- Pd3Tl2S2 [R-3m]: r2SCAN volume 20 Å³ per atom